Computed values

[PBEsol] Ca3Re4Ge4 in I-43m: D_calc = 8.42 g/cm³, energy relative to competing phases = 316 meV per atom, electronic DOS g(EF) = 0.64 per eV per atom
[r2SCAN] tetragonal BeCdGe2N4 in I-4, tetragonal: D_calc = 6.03 g/cm³, energy relative to competing phases = 133 meV per atom, cohesion energy = 4.27 eV per atom
[r2SCAN] rhombohedral BiGdO3 in R-3, rhombohedral: D_calc = 8.66 g/cm³, energy relative to competing phases = 81 meV per atom, cohesion energy = 5.42 eV per atom
[r2SCAN+rVV10] hexagonal zinc telluride in P6_3mc, hexagonal: D_calc = 5.70 g/cm³, energy relative to competing phases = 6 meV per atom, cohesion energy = 2.62 eV per atom [experimental value: ZnTe (F-43m): cohesive energy = 2.28 eV per atom (heats of formation); ZnTe (zincblende, F-43m): density = 5.636 g/cm³]
[r2SCAN] tetragonal Ge3NaSr4 in I4/mcm, tetragonal: D_calc = 3.84 g/cm³, energy relative to competing phases = 28 meV per atom, cohesion energy = 3.06 eV per atom, electronic DOS g(EF) = 0.73 per eV per atom
[r2SCAN] BaLa2O2 in I4/mmm, no spin: D_calc = 4.26 g/cm³, cohesion energy = 5.53 eV per atom, electronic DOS g(EF) = 0.82 per eV per atom
[r2SCAN+rVV10] monoclinic La2NiZn in P2_1/m, monoclinic: D_calc = 6.75 g/cm³, energy relative to competing phases = 26 meV per atom, cohesion energy = 4.03 eV per atom, electronic DOS g(EF) = 0.75 per eV per atom
[r2SCAN] rhombohedral CuGePSe in R3m, rhombohedral: D_calc = 5.02 g/cm³, energy relative to competing phases = 23 meV per atom, cohesion energy = 3.62 eV per atom, electronic DOS g(EF) = 0.12 per eV per atom
[r2SCAN] orthorhombic Ba5Bi2O2 in Ima2, orthorhombic: D_calc = 5.81 g/cm³, energy relative to competing phases = 29 meV per atom, cohesion energy = 4.18 eV per atom
[r2SCAN+U] tetragonal Ba4Mo3O10 in I4/mmm, tetragonal: D_calc = 6.67 g/cm³, energy relative to competing phases = 11 meV per atom
[r2SCAN+rVV10] orthorhombic As6Ca5Sn2 in Pbam, orthorhombic: D_calc = 4.46 g/cm³, energy relative to competing phases = -17 meV per atom, cohesion energy = 3.85 eV per atom
[r2SCAN] monoclinic CuLa2Rh in P2_1/m, monoclinic: D_calc = 7.57 g/cm³, energy relative to competing phases = 16 meV per atom, cohesion energy = 4.79 eV per atom, electronic DOS g(EF) = 0.74 per eV per atom
[r2SCAN+rVV10] trigonal Cd3STe2 in P3m1, trigonal: D_calc = 5.54 g/cm³, energy relative to competing phases = 45 meV per atom, cohesion energy = 2.57 eV per atom
[r2SCAN] orthorhombic GaLaOSe2 in Pca2_1, orthorhombic: D_calc = 5.76 g/cm³, energy relative to competing phases = -12 meV per atom, cohesion energy = 4.99 eV per atom
[PBEsol] hexagonal MgNi3Si2 in P6_3/mmc, hexagonal: D_calc = 5.84 g/cm³, energy relative to competing phases = 23 meV per atom, electronic DOS g(EF) = 0.41 per eV per atom
[r2SCAN] orthorhombic Al5Cu5Sc2 in Pmmm, orthorhombic: D_calc = 4.96 g/cm³, energy relative to competing phases = 24 meV per atom, cohesion energy = 4.19 eV per atom, electronic DOS g(EF) = 0.31 per eV per atom